Formula, Symmetry, Method, Formation energy [eV/atom]
MgCoGe2O6, C2/c, r²SCAN+U, -2.06